Simulation summary

Calculations on HCOOH adsorbed on Ir(111) precovered with 1.9 hfac per nm² (1.61 nm² cell, hfac: hexafluoroacetylacetonate) with rev-vdW-DF2 yield a minimum bond length from adsorbed-species oxygen to surface iridium of 2.16 Å, a maximum O–C bond distance in the adsorbate of 1.30 Å, an intramolecular C–H bond length of the adsorbed species of 1.10 Å and an intramolecular O–H bond length of the adsorbed species of 1.02 Å.